Simulation summary

W replacing Hf near the interface of an amorphous HfO2 layer on amorphous SiO2, 7-coordinated site (all O) in amorphous HfO2, 0.3 Å away from interface 2; r2SCAN (remark: one site in one model; not converged with the cell's size; the same calculation in HSE06 missed its lab check); transition level above valence band of amorphous HfO2 (+2/+1): 1.87 eV; transition level above valence band of amorphous HfO2 (+1/0): 2.54 eV